Computed values

Compound & Space group & Method & Result \\
\hline
AgCu2In5 & Cm & HSE06 hybrid DFT & ΔH$_f$ 0.02 eV/atom \\
Mg$_6$O$_5$Se & C2/m & GGA-PBEsol & atomic volume 11.2 A^3/atom \\